{"formula": "SnSeO", "sg": "P31", "case": "-1% biaxial strain in the (0001) plane", "xc": "MACE-MPA-0+D3(BJ) (machine-learned potential)", "strain energy Es [meV atom⁻¹]": 0.550, "half-trace of the in-plane stress tensor (compression negative) [GPa]": -0.368}
{"formula": "BaP2O4H4", "sg": "Ccce", "case": "+0.5% uniaxial strain along [001]", "xc": "r²SCAN+D3(BJ)", "CBM effective mass [m0]": 0.72}